Cr3Si-type Nb3Si, In replacing Si (InSi), 1 in 16 by DFT-r2SCAN → lattice constant a 5.112 Å, mean distance between the dopant and its 12 nearest neighbours 2.953 Å, volume change per atom 0.846 %
GaAl2PSb2 [Cm] by DFT-r2SCAN → lattice constant a 13.89 Å, unit-cell parameter b 4.187 Å, c-axis lattice parameter 5.920 Å
LiSeAsS [Cm, #8], Si replacing As (SiAs), 25% Si by DFT-r2SCAN → lattice constant a 5.523 Å, unit-cell parameter b 5.232 Å, c-axis lattice parameter 5.734 Å, mean separation between the doped site and its nearest neighbour (NN) 2.075 Å, volume change per atom 0.384 %
BaMg5Au2 intermetallic [Immm, #71], In replacing Mg (InMg) (2-fold site), 1 in 20 by DFT-r2SCAN → lattice constant a 4.410 Å, unit-cell parameter b 8.181 Å, c-axis lattice parameter 10.94 Å, mean distance between the dopant and its 2 nearest neighbours 2.808 Å, volume change per atom -0.067 %
La3N2S [P-3m1, #164] by DFT-r2SCAN → lattice constant a 3.832 Å, c-axis lattice parameter 9.791 Å
strontium magnesium rhodium oxide Sr2MgRhO6 [R-3, #148] by DFT-r2SCAN (remark: not the ground state) → lattice constant a 5.582 Å, c-axis lattice parameter 13.52 Å
In4N2PAs [P3m1, #156] by DFT-r2SCAN → lattice constant a 3.876 Å, c-axis lattice parameter 12.82 Å
ordered Hg0.5Zn0.5Te [Pna21, #33] by DFT-r2SCAN → lattice constant a 7.723 Å, unit-cell parameter b 8.951 Å, c-axis lattice parameter 7.357 Å
Sr2AlNbO6 (strontium aluminum niobate) [Fm-3m, #225], Na replacing Nb (NaNb), 1 in 4 by DFT-r2SCAN → lattice constant a 7.843 Å, mean distance between the dopant and its 6 nearest neighbours 2.132 Å, volume change per atom 2.163 %
Cd3Zn5S2Te6 [Cm, #8], Au replacing Cd (AuCd) (next to 1 S and 3 Te), 1 in 6 by DFT-r2SCAN → lattice constant a 29.30 Å, unit-cell parameter b 4.253 Å, c-axis lattice parameter 7.489 Å, mean distance between the dopant and its 4 nearest neighbours 2.647 Å, volume change per atom -1.148 %
Pb2SnMgS4 [P-1] by DFT-HSE06 → lattice constant a 4.048 Å, unit-cell parameter b 7.095 Å, c-axis lattice parameter 7.064 Å, ρ 5.959 g/cm^3, average distance from each atom to its closest neighbor 2.733 Å, average bond length from S to its 6 closest atoms 2.886 Å
InPO4 (indium phosphate) [I41/amd, #141], Sn replacing In (SnIn), 1 in 6 by DFT-r2SCAN → lattice constant a 6.731 Å, c-axis lattice parameter 5.919 Å, mean distance between the dopant and its 8 nearest neighbours 2.303 Å, volume change per atom 1.550 %
Sc2CoSiGe [C2/m] by DFT-r2SCAN → lattice constant a 9.899 Å, unit-cell parameter b 3.950 Å, c-axis lattice parameter 9.538 Å, ρ 5.074 g/cm^3, average distance from each atom to its closest neighbor 2.481 Å, angle β between the conventional lattice vectors a and c 118.8 °
copper cobalt nickel sulfide CuCoNiS4 [Imma, #74] by DFT-r2SCAN → lattice constant a 6.675 Å, unit-cell parameter b 6.743 Å, c-axis lattice parameter 9.459 Å
La4Cu8As5P [C2, #5] by DFT-r2SCAN (remark: doubtful: the cells may differ in a second way, such as a distortion that only some of them made, so their differences needn't come from the stated change) → lattice constant a 5.861 Å, average bond length from P to its 4 closest atoms 2.493 Å, average bond length from As to its 4 closest atoms 2.488 Å
Lu2ZnO4 [C2/m] by DFT-HSE06 → lattice constant a 13.24 Å, unit-cell parameter b 3.461 Å, c-axis lattice parameter 9.653 Å
Ta16Nb4C15S [Cm, #8] by DFT-r2SCAN → lattice constant a 14.05 Å, unit-cell parameter b 8.998 Å, c-axis lattice parameter 9.973 Å
HgZn2STe2 [P3m1, #156], Cu replacing Zn (CuZn) (next to 4 Te), 1 in 8 by DFT-r2SCAN → lattice constant a 4.211 Å, c-axis lattice parameter 10.62 Å, mean distance between the dopant and its 4 nearest neighbours 2.533 Å, volume change per atom -1.741 %
titanium platinum carbide Ti3PtC2 [P63/mmc, #194], Si replacing C (SiC), 1 in 16 by DFT-r2SCAN → lattice constant a 3.072 Å, c-axis lattice parameter 18.20 Å, mean distance between the dopant and its 6 nearest neighbours 2.315 Å, volume change per atom 2.171 %
ZrNCl (zirconium nitride chloride), C replacing N (CN) in a sheet, 1 in 8 by DFT-r2SCAN → lattice constant a 3.544 Å, unit-cell parameter b 4.147 Å, distance between the outermost atomic planes 5.667 Å, mean distance between the dopant and its 4 nearest neighbours 2.173 Å, per-atom area change ΔA/A_0 0.550 %
cobalt gallium carbide Co3GaC [Pm-3m, #221] by DFT-r2SCAN → lattice constant a 3.695 Å
2H-niobium disulfide, Si replacing S (SiS), 1 in 16 by rVV10 → lattice constant a 3.387 Å, c-axis lattice parameter 11.96 Å, mean distance between the dopant and its 3 nearest neighbours 2.343 Å, volume change per atom -0.219 %
Sc4TiIr5 [P4/mmm], Zr substituting for Ti, 1 in 4 by DFT-PBEsol → lattice constant a 3.097 Å, c-axis lattice parameter 16.75 Å, mean distance between the dopant and its 8 nearest neighbours 2.734 Å, volume change per atom 0.906 %
strontium magnesium zinc fluoride SrMgZn2F8 [Cmmm, #65], Ga replacing Zn (GaZn), 1 in 8 by DFT-r2SCAN → lattice constant a 6.639 Å, unit-cell parameter b 6.989 Å, c-axis lattice parameter 6.831 Å, mean distance between the dopant and its 6 nearest neighbours 1.888 Å, volume change per atom 1.324 %
LuPdAl [P31m], Ni substituting for Pd (6-fold site), 1 in 9 by DFT-r2SCAN → lattice constant a 6.943 Å, c-axis lattice parameter 4.025 Å, mean distance between the dopant and its 6 nearest neighbours 2.535 Å, volume change per atom -1.245 %
Co2Al3 [I4/mmm], Zn substituting for Co, 1 in 10 by DFT-r2SCAN → lattice constant a 2.962 Å, c-axis lattice parameter 14.18 Å, mean distance between the dopant and its 8 nearest neighbours 2.571 Å, volume change per atom 2.165 %
Mg14NiSn [Amm2] by DFT-r2SCAN → lattice constant a 9.982 Å, unit-cell parameter b 6.313 Å, c-axis lattice parameter 10.79 Å
BaNiSe2O8 [R-3, #148], Br replacing O (BrO) (3-fold site), 1 in 32 by DFT-r2SCAN → lattice constant a 5.110 Å, c-axis lattice parameter 23.29 Å, mean separation between the doped site and its nearest neighbour (NN) 2.421 Å, volume change per atom 6.171 %
lanthanum tin oxide La5Sn3O [Fmmm, #69], Cl replacing O (ClO), 1 in 4 by DFT-r2SCAN → lattice constant a 12.29 Å, unit-cell parameter b 12.28 Å, c-axis lattice parameter 14.84 Å, mean distance between the dopant and its 4 nearest neighbours 2.750 Å, volume change per atom 0.970 %
PtAuAl4 intermetallic [P4/mmm, #123] by DFT-r2SCAN → lattice constant a 4.207 Å, c-axis lattice parameter 5.973 Å
yttrium gallium tin germanide Y2GaSnGe [P21/m, #11], Cd replacing Ga (CdGa), 1 in 6 by DFT-r2SCAN → lattice constant a 4.251 Å, unit-cell parameter b 8.671 Å, c-axis lattice parameter 6.375 Å, mean distance between the dopant and its 9 nearest neighbours 3.042 Å, volume change per atom 1.165 %
Pt4S2Se3Te3 [Cm] by r²SCAN+D3(BJ) → lattice constant a 21.65 Å, unit-cell parameter b 3.814 Å, c-axis lattice parameter 6.583 Å, ρ 9.370 g/cm^3, average distance from each atom to its closest neighbor 2.514 Å, angle β between the conventional lattice vectors a and c 107.3 °